Calculated properties

zinc blende GaAs, nearest-neighbor Si_As–Te_As pair, charge 0, atom: Te with 4 Ga at 2.66 to 2.71 Å, part of the defect by HSE06 ΔSCF on r2SCAN geometries (remark: such values missed their lab check, which had only other elements; one k-point can split like atoms by about 0.3 eV) → Te 3d core-level binding energy shift relative to substitutional Te on the As site in charge state +1 -0.29 eV